reaction of [TaO(OH)₃(H₂O)₂] with NH₃ in water to give [TaO(NH₃)(OH)₃(H₂O)] and H₂O by r2SCAN-D4/SMD//B3LYP-D4 with no outer waters (remark: not checked against measurements, and ωB97M-V/SMD's mean absolute error on binding constants is 8.1 log units) -> log Keq at 25 °C 3.7
reaction of [MoO₂(OH)₂(H₂O)] with C₃H₄O₄ in water to give [MoO₂(C₃H₃O₄)(OH)(H₂O)] and H₂O, ligand, in any protonation state: malonate by r2SCAN-D4/SMD//B3LYP-D4 with no outer waters (remark: not checked against measurements, and ωB97M-V/SMD's mean absolute error on binding constants is 8.1 log units) -> log Keq at 25 °C 0.2
the aqueous equilibrium [CrO2F2(OH)]⁻ + HF ⇌ [CrO2F3]⁻ + H2O by ωB97M-V/SMD//B3LYP-D4 with 12 explicit outer waters (remark: not checked against measurements, and ωB97M-V/SMD's mean absolute error on binding constants is 1.8 log units) -> log Keq at 25 °C 1.5, ΔrG⦵(25 °C) -8.4 kJ/mol
reaction of [WO₂(OH)₂(H₂O)₂] with C₂H₄O₂ in water to give [WO₂(C₂H₄O₂)(OH)₂(H₂O)] and H₂O, ligand, in any protonation state: acetate by r2SCAN-D4/SMD//B3LYP-D4 with 12 explicit outer waters (remark: not checked against measurements, and ωB97M-V/SMD's mean absolute error on binding constants is 1.8 log units) -> log Keq at 25 °C -0.6